First-principles data

Q: What does r2SCAN-L give for the SnGeSiO$_6$ (11-20) surface [P312] (9.6 Å thick layer)?
A: The calculated smallest direct gap is 1.954 eV.

Q: What does LDA give for neutral selenium on the sulfur site (site 1 of 2) in TiSn$_4$S$_2$Se$_8$ [P3m1] (60 atoms per supercell, pure elements as reference) (remark: doubtful: it includes the strain energy of another functional's geometry)?
A: The formation energy is 0.17 eV.

Q: What does PBEsol give for the SrRuIrSi$_2$ (100) surface [I-4m2] (10.4 Å thick layer)?
A: The density of states within about 0.2 eV of the Fermi level is 0.555 states/eV per atom.

Task: estimate the HSE06 result for the Ti$_2$Rh (001) surface [I4/mmm] (9.7 Å thick layer).
Answer: density of states within about 0.2 eV of the Fermi level 1.007 states/eV per atom

Q: What does PET-OMat-S (machine-learned potential) give for SnGe$_3$Si$_9$C [Cm]?
A: The bulk modulus is 79 GPa.

Q: What does TPSSh give for a germanium substitutional on niobium in zeta-Nb$_2$O$_5$ (substituted fraction x = 1/8) (remark: doubtful)?
A: The calculated widest gap near the Fermi level is 1.944 eV.
Experimentally, undoped Nb2O5 (phase not stated) has a band gap of 3.48 eV.

Task: estimate the HSE06 result for a (110)-oriented film of Ir$_2$ZnAl (around 13 angstroms thick, outermost iridium swapped out for copper) (remark: doubtful).
Answer: density of states within about 0.2 eV of the Fermi level 0.259 states/eV per atom

Task: estimate the r2SCAN result for an arsenic substitutional on tin in CdSnP$_2$ chalcopyrite (substituted fraction x = 1/8).
Answer: lattice constant a 5.931 Å, lattice constant c 11.53 Å, mean distance from the doped site to its 4 nearest neighbours 2.433 Å and change in volume per atom -0.668 %

Task: estimate the PET-MAD-S 1.6 (machine-learned potential) result for ScAlGe [Cmcm].
Answer: formation energy -0.64 eV per atom

Task: estimate the PBEsol result for the InGa$_3$P$_3$As (11-20) surface [R3m] (5.9 Å thick layer).
Answer: ionization energy 5.28 eV

Q: What does PBEsol give for Sc$_3$Zr [P4/mmm]?
A: The elastic constant C13 is 51.43 GPa, the elastic constant C33 is 88.08 GPa, the elastic constant C44 is 44.55 GPa, the Poisson's ratio (Hill average) is 0.291, the longitudinal speed of sound in a polycrystal is 5.070 km/s and the transverse speed of sound in a polycrystal is 2.754 km/s.

Task: estimate the r2SCAN result for the neutral nickel vacancy in Fe$_5$Pt$_2$Ni [Pbam] (32-atom supercell).
Answer: mean outward shift of the defect site's first shell of neighbours -0.022 Å and largest shift of a host atom 0.081 Å

Q: What does r2SCAN+D3(BJ)+SOC give for the Zn$_3$S$_2$Te (10-10) surface [P6$_3$mc] (3.4 Å thick layer) (remark: doubtful: it includes the strain energy of another functional's geometry)?
A: The surface energy is 0.60 J/m².

Task: estimate the r2SCAN+D3(BJ) result for a sheet of TiS2 [C2/m] (4 layers).
Answer: mean distance to the nearest neighbour 2.416 Å, height between the outermost atoms 20.33 Å and mean spacing of the layers 5.840 Å

Q: What does HSE06 give for LaYRu$_2$Zn [Cm]?
A: The density of states within about 0.4 eV of the Fermi level is 0.465 states/eV per atom.

Q: What does HSE06 give for a (001)-oriented film of FeRh$_2$Al$_8$ (thickness ≈ 11 Å, indices referred to the ordered cell, In substituted for the outermost Al)?
A: The calculated band gap is 0.00 eV.

Task: estimate the r2SCAN+rVV10 result for As substituting for S (site 2 of 4) in Mo3SnS4Se4 [P3m1] (1 in 12).
Answer: substitution energy 1.58 eV

Task: estimate the PBEsol result for the MgBi$_2$O$_4$ (010) surface [C2/m] (5.0 Å thick layer).
Answer: electron affinity 3.47 eV

Q: What does SevenNet-l3i5 (machine-learned potential) give for BaSrTiSnO$_6$ [F-43m]?
A: The shear modulus (Hill average) is 89.84 GPa, the Young's modulus (Hill average) is 225.2 GPa, the highest zone-centre vibration of the computed cell is 767.9 cm⁻¹, the Poisson's ratio (Hill average) is 0.253, the longitudinal speed of sound in a polycrystal is 6.731 km/s and the transverse speed of sound in a polycrystal is 3.869 km/s.

Q: What does HSE06 give for the LaPdGa$_2$Si (100) surface [Imm2] (12.5 Å thick layer)?
A: The density of states within about 0.2 eV of the Fermi level is 0.312 states/eV per atom.

Q: What does HSE06 give for YbZn$_{11}$ [I4$_1$/amd]?
A: The density of states within about 0.4 eV of the Fermi level is 0.163 states/eV per atom.

Q: What does r2SCAN give for a phosphorus substitutional on nitrogen in Ti$_4$InBiN$_2$ [P-6m2] (substituted fraction x = 1/8)?
A: The density of states within about 0.4 eV of the Fermi level is 0.635 states/eV per atom.

Task: estimate the PBEsol+DMFT result for a neutral V vacancy (site 1 of 2) in W2V2S7Se [Cm] (24-atom cell) (remark: doubtful: the cell, or its vacuum, may be too small for this result).
Answer: largest lasting moment of a d shell in the paramagnet 0.312 μB

Q: What does MS-PBEl give for the Y$_2$ScN$_3$ (010) surface [Immm] (9.5 Å thick layer)?
A: The calculated band gap is 0.49 eV.